Crystal; Symmetry; Method; Result; observed
NiAu₂(NH₃)₂(CN)₄; C2/c, #15; r2SCAN+rVV10; "c-axis electron effective mass 0.20 mₑ; electron m* (∥ b) 0.89 mₑ; me* (⊥ bc) 27 mₑ"; -
Rb₂Cr₂TiSe₆; C2/m, #12; r2SCAN+rVV10; "electron effective mass along the a axis 1.7 mₑ; electron m* (∥ b) 1.8 mₑ; electron effective mass perpendicular to the ab plane 12 mₑ"; -
CsRbPtH₂; R3m, #160; r2SCAN+rVV10; "Cs 5p orbital occupancy per atom 6.0; occupied Cs 5p band centre relative to the VBM -7.97 eV; Rb 4p orbital occupancy per atom 6.0; occupied Rb 4p band centre relative to the VBM -10.73 eV; Pt 5d orbital occupancy per atom 9.5; occupied Pt 5d band centre relative to the VBM -0.25 eV"; -
CaMg₂F₆; C2/m, #12; r2SCAN; "elastic stiffness C44 37.9 GPa; elastic stiffness C55 47.6 GPa; elastic stiffness C66 19.9 GPa; elastic stiffness C15 7.8 GPa; elastic stiffness C25 7.7 GPa; elastic stiffness C35 -11.3 GPa"; -
CsMoH2Cl8; P-1; r2SCAN+U+rVV10; "hole mass 7° off the c-axis 4.8 mₑ; hole effective mass at 8° from the normal to the bc plane 18 mₑ; hole effective mass at 16° from the normal to the ac plane 32 mₑ"; -
RaCaI4; P2/c; r2SCAN+rVV10; "I 5p orbital occupancy per atom 5.7; occupied I 5p band centre relative to the VBM -1.27 eV"; -
TaV5Ru6; Cmmm; r2SCAN; volume 13.9 Å³/atom; -
TaSbO₄; P1̄, #2; r2SCAN; "convex hull distance ΔE_hull 46 meV atom⁻¹; cohesive energy (E_coh) 6.02 eV per atom; ρ_calc 7.32 g/cc; formation enthalpy with spin-orbit coupling -2.367 eV per atom"; TaSbO4 (stibiotantalite, Pna21): density 7.46 g/cm³
KAgNpBr₆; P3̄1c, #163; r2SCAN+U; "magnitude of the Np spin magnetic moment with spin-orbit coupling 2.85 μ_B; net spin moment with SOC 2.88 μB per formula unit"; -
Cr₃GaN; P2₁/m, #11; r2SCAN; "gallium electric field gradient (Vzz) 6.98 ×10²¹ V/m²; Ga quadrupolar asymmetry parameter ηQ 0.80; modulus of the gallium nuclear quadrupole coupling e²Qq/h 28.9 MHz; max. NQR freq. (Ga) 15.9 MHz; nitrogen electric field gradient (Vzz) 0.33 ×10²¹ V/m²; N quadrupolar asymmetry parameter ηQ 0.67"; -
C₆H₁₀N₃O₁₁P₂Tb; C2/c, #15; r2SCAN+rVV10; "electron effective mass along a direction 4° from [001] 8.2 mₑ; electron eff. mass (4° off the (100) normal) 21 mₑ; electron m* (∥ b) 30 mₑ"; -
chlorothionite (K₂Cu(SO₄)Cl₂); -; r2SCAN+U; net magnetic moment μ 0.10 μ_B/atom; -